Simulation summary

Ru substituting for Al at the coincidence interface of NiAl(110) with Ru(0001), A = 0.93 nm² per solute, coincidence lattice of 8:15 surface meshes, azimuthal rotation 30°, Ru strained by -0.2% and -2.2% / r2SCAN meta-GGA (remark: not checked against measurements; an idealized interface, with no sites tried inside the Ru; the conductor would break within itself first) / free-surface segregation energy from a substitutional site in bulk NiAl (negative if bound) (solute on the NiAl fracture surface): -0.09 eV